First-principles data

r²SCAN+rVV10 run on hydroxylated α-cristobalite SiO₂(101) (single silanols, 4.9 OH/nm²), band of the Si-O stretch of OH bonded to Si (mixed with the motion of the slab's own bonds; 2 modes per cell) at the reacting site before the step O-HfI3* + NH3 → O-HfI2(NH2)* + HI (earlier: HfI4 binds at O-H and loses I as HI), A_cell = 1.6 nm² (remark: such values missed their lab check in r2SCAN+rVV10) finished: intensity-weighted band center in the harmonic approximation = 975 cm^-1, harmonic freq. (deuterated, H → D) = 952 cm^-1
PBEsol run on bare Si(111)-2×2 with adatoms, band of the symmetric As-H stretch of AsH2 bonded to Si (one mode per cell) at the reacting site after the step AsH3(g) → AsH2* + H* (at an adatom and the nearest rest atom (bare Si and bare Si)), A_cell = 1.5 nm² (remark: the product may have lower forms) finished: harmonic frequency = 2099 cm^-1